First-principles data

formula  space group  method  theoretical E_g [eV]
Ti5NiBPb2  Amm2  DFT (LDA)  0.00
W2MoCrN4  Cm  DFT-PBEsol  0.00